Calculations on F6Mg2Sr (space group P-31m, #162) with r²SCAN+D3(BJ) yield a static dielectric constant of 6. Calculations on delafossite CuO2Y (space group R-3m, #166) ((11-20) in-plane biaxial strain of -2%) with PBEsol yield a static dielectric constant of 11.